Simulation summary

According to scalar-relativistic PBE0, a single gas-phase pair of neutral Mg and Cd atoms (state: lowest found, energy reference: free atoms) (remark: not checked against measurements) has an interaction energy at a separation of 1.8 Å of 5.738 eV, an interaction energy at a separation of 2 Å of 3.118 eV, an interaction energy at a separation of 2.2 Å of 1.661 eV, an interaction energy at a separation of 2.4 Å of 0.842 eV, an interaction energy at a separation of 2.6 Å of 0.385 eV and an interaction energy at a separation of 2.8 Å of 0.137 eV.